Simulation summary

Within rev-vdW-DF2, PtCl2(CO)2 adsorbed on Si-terminated PtSi(011) (axes b < a < c) precovered with 17.7 Pt per nm² (slab cell with a surface area of 1.58 nm²) (remark: the surface itself rearranges; an adsorbed state may be short-lived) is found to have a minimum Pt-Pt bond length between adsorbate and surface of 2.74 Å, a minimum bond length from adsorbed-species carbon to surface platinum of 1.93 Å, a minimum bond length from adsorbed-species chlorine to surface platinum of 2.40 Å, a d_max(Pt-C) within the adsorbate of 2.10 Å, a carbon–oxygen bond length in the adsorbate of 1.17 Å and a d_max(Pt-Cl) within the adsorbate of 2.43 Å.